Calculated properties

We ran binary-encounter-Bethe (BEB) theory on Hartree-Fock orbitals with an ωB97M-V threshold on gaseous SiF3(OiPr) (name: trifluoro(isopropoxy)silane) (remark: this method missed its lab check) and found that its peak total electron-impact ionisation cross-section is 13.2 Å².
We ran binary-encounter-Bethe (BEB) theory on Hartree-Fock orbitals with an ωB97M-V threshold on gaseous GeCl(NH2) (name: amidochlorogermanium) (remark: this method missed its lab check) and found that its peak total electron-impact ionisation cross-section is 9.14 Å².